Within r2SCAN+rVV10, SrCuBiSb in P4/nmm is found to have a real relative permittivity (n² − k²) at 633 nm of -0.95 and an ε_2 at 633 nm of 3.6.

Within DFT (r2SCAN), Pd8Pt2Ge in C2/m is found to have a real relative permittivity (n² − k²) at 633 nm of -16 and an ε_2 at 633 nm of 20.